First-principles data

rock-salt hafnium(IV) carbide (space group Fm-3m) by r2SCAN -> mean atomic volume 12.4 Å³/atom
rhombohedral InGa4AlN6 (indium gallium aluminum nitride) (space group R3) by r2SCAN+D4 -> computed energy band gap 2.20 eV
monoclinic GeSi2 (space group Cm), +1% uniaxial strain along [100] by GFN1-xTB (tight binding) -> E_strain 0.766 meV/atom, uniaxial stress σ (positive in tension) 1.050 GPa
Ga2AlAs3 (space group Cc) by GFN1-xTB (tight binding) -> bulk modulus K 59 GPa
cubic SiSn (space group Fm-3m) by MS2 -> DOS within ~0.2 eV of E_F 0.527 states/eV per atom, Fermi velocity averaged over the Fermi surface 12.72 10⁵ m/s
NiCuIn (space group P3m1) by RPBE -> DOS within ~0.2 eV of E_F 0.510 states/eV per atom, Fermi velocity averaged over the Fermi surface 5.741 10⁵ m/s
Li2GeWO6 (space group P4/m) by PBEsol -> mean atomic volume 10.1 Å³/atom
4H-SiC (space group P63mc), +1.2% biaxial strain in the (0001) plane by GW (G0W0 from PBE) -> computed smallest direct gap 4.289 eV [experiment: unstrained SiC (3C, F-43m): smallest direct gap = 6.0 eV (298 K)]
Nb2S5 (space group I4/mmm) by PBE -> formation energy from the elements -0.54 eV atom⁻¹
trigonal Mo2Se3Te (space group P3m1), +0.75% biaxial strain in the (0001) plane by PBE+D3(BJ) -> electron effective mass 0.55 m₀
monoclinic Ti3NiSi4 (titanium nickel silicide) (space group Pm) by PBE -> formation energy from the elements -0.55 eV atom⁻¹
BaSrZr2O6 (space group P4/mmm), +1.8% shear strain between [100] and [001] by optB88-vdW -> hole effective mass m_h* harmonically averaged over directions 1.219 m₀